Computed values

We ran LDA on V_Ti (q = 0) in TiRhCuAl in F-43m (32-atom cell, from the pure elements) (remark: doubtful: it includes the strain energy of another functional's geometry) and found that its energy of formation is 2.26 eV.
When In_Bi (q = 0) in InAuCuBi in P3m1 (36-atom cell, from the pure elements) is calculated with PBEsol, the energy of formation is -0.27 eV.
We ran HSE06 on Pt_Te (6-fold site) in Te₄O₉ in R-3 (1 in 8) and found that its computed largest spacing between adjacent energy levels near the Fermi level is 2.331 eV, its computed energy gap between occupied and unoccupied states is 0.603 eV, its total spin moment per cell is 2 Bohr magnetons and its largest atomic spin magnetic moment is 0.566 Bohr magnetons.
When BaCaAsP in P3m1 is calculated with r2SCAN+rVV10 (remark: doubtful: it includes the strain energy of another functional's geometry), the excess enthalpy over a mechanical mixture of P-6m2 BaCaAs₂ and P-6m2 BaCaP₂ is 8.702 meV per atom.
We ran PBEsol on B substituting for C (site 1 of 3) in EuH2C2O6 in Amm2 (1 in 8) and found that its lattice constant a is 4.843 angstrom, its length of lattice vector b is 16.02 angstrom, its cell length c is 7.949 angstrom, its average distance from the impurity site to the 2 nearest atoms is 1.264 angstrom and its volume change per atom is 5.852 %.
We ran PET-OMat-S (machine-learned potential) on AgCuIn₂S₄ in I-42m and found that its lowest optical-branch frequency at the BZ center (negative for an imaginary mode) is 38.42 cm^-1.
We ran BEEF-vdW on a neutral Pd-on-Si antisite (next to 3 Hf and 6 Pd) in HfPdSi in P31m (27-atom cell, from the pure elements) (remark: doubtful: it includes the strain energy of another functional's geometry) and found that its energy of formation is 1.07 eV.
When a Ti₃Cu₂O(001) slab in P4₁32 (6.6 Å film) is calculated with BEEF-vdW, the work function Φ is 4.00 eV.
We ran PBEsol on ZrCuGe in P4/nmm and found that its elastic constant C33 is 248.0 GPa, its elastic constant C44 is 80.18 GPa, its Poisson's ratio ν_H in the Hill approximation is 0.262, its v_L (polycrystal) is 5.743 km/s, its v_t (polycrystal) is 3.260 km/s and its Debye temperature derived from elastic moduli is 429.0 K.
When PtSTe in C2/m is calculated with r2SCAN+D3(BJ), the DOS near E_F (about ±0.4 eV) is 0.260 states/eV per atom.
When V_O (q = 0) (site 7 of 8) in TiGeO₄ in Cm (36-atom cell, from the pure elements) is calculated with PBEsol, the energy of formation is 3.95 eV.
When Ge_Si (q = 0) in La₂Rh₄Ge₃Si in P-4m2 (40-atom cell) is calculated with HSE06, the DOS near E_F (about ±0.4 eV) is 0.458 states/eV per atom.
We ran PBEsol on a Sc₃Ir₂Cu(110) slab in P4/mmm (8.9 Å film) and found that its DOS near E_F (about ±0.2 eV) is 0.651 states/eV per atom.
When a TaNiGe(100) slab in Pnma (6.2 Å film) is calculated with r2SCAN+rVV10, the surface energy γ is 3.11 J m⁻².
When the (110) surface of PdNi3B2 in Fmm2 (3.7 Å film) is calculated with r²SCAN (remark: doubtful: the cells may differ in a second way, such as a distortion that only some of them made, so their differences needn't come from the stated change), the DOS near E_F (about ±0.2 eV) is 0.660 states/eV per atom.
When the (11-20) surface of KLi2LuSb2 in P-3m1 (6.9 Å film) is calculated with rMS-RPBEl, the conduction band minimum below the vacuum level is 2.44 eV.
We ran PBEsol on CaLaPdAu in F-43m (remark: without LO-TO splitting) and found that its highest Γ-point phonon frequency is 178 cm^-1.
When V_Hf (q = 0) (site 2 of 2) in HfSnO₄ in Pmmm (24-atom cell) is calculated with r2SCAN-L, the total spin moment per cell is 4 Bohr magnetons and the largest atomic spin magnetic moment is 0.725 Bohr magnetons.
When a Ni₂GaS₃(010) slab in Cc (5.4 Å film) is calculated with r²SCAN, the DOS near E_F (about ±0.2 eV) is 0.930 states/eV per atom.
When Ga substituting for Sn in Ca2SnO4 in Imma (1 in 4) is calculated with PBEsol (remark: doubtful: the moment doesn't fit the electron count, so bands are partly filled on this k-mesh), the total spin moment per cell is 0.662 Bohr magnetons and the largest atomic spin magnetic moment is 0.100 Bohr magnetons.
When a LaNiCu₂(001) slab in P-1 (6.0 Å film) is calculated with SG4 (remark: doubtful: it includes the strain energy of another functional's geometry), the surface energy γ is 1.42 J m⁻².
When a MoSi2-type Au₂Al(101) slab in I4/mmm (6.2 Å film) is calculated with MS0, the work function Φ is 4.68 eV.
When a Rb₂NbO₃F(100) slab in I4mm (8.0 Å film) is calculated with r²SCAN, the surface energy γ is 0.53 J m⁻².
When La_Y in Y₃Ni₆Al₂ in Im-3m (1 in 12) is calculated with PBEsol, the DOS near E_F (about ±0.4 eV) is 0.675 states/eV per atom.
We ran r²SCAN on Co_Ag in AgZn₂GaO₄ in I-42m (1 in 4) and found that its energy of substitution is -0.32 eV.
When a KO₃Br(11-20) slab in R3m (11.9 Å film) is calculated with MS2 (remark: doubtful: it includes the strain energy of another functional's geometry), the surface energy γ is 0.17 J m⁻².
When an InGa₃P₂As₂(010) slab in Cm (4.0 Å film) is calculated with PBEsol, the computed bandgap energy is 1.63 eV.
We ran mBJ on Sr4Pb4S4TeSe3 in R3m and found that its computed bandgap energy is 2.43 eV.
When a Ca₄Sb₂N(100) slab in I4/mmm (11.8 Å film) is calculated with PBEsol, the computed bandgap energy is 0.00 eV.
When a MgLa₃Al₂(110) slab in P4/mmm (5.3 Å film) is calculated with HSE06, the DOS near E_F (about ±0.2 eV) is 0.750 states/eV per atom.
When K₂Cu₂SiC₃ in I4mm is calculated with PET-OMAD-S (machine-learned potential), the volume is 25.0 Å³/atom.
When AlGa₅N₅P in P1 is calculated with PET-OMat-S+D3(BJ) (machine-learned potential), the G_Hill is 90.13 GPa, the Young's modulus (Voigt–Reuss–Hill average) is 225.2 GPa, the highest phonon frequency at q = 0 for the cell used in the calculation is 686.7 cm^-1, the excess enthalpy over a mechanical mixture of R3 Al₆N₅P and R3 Ga₆N₅P is 4.672 meV per atom, the Poisson's ratio ν_H in the Hill approximation is 0.249 and the Vickers hardness (empirical model) is 13.61 GPa.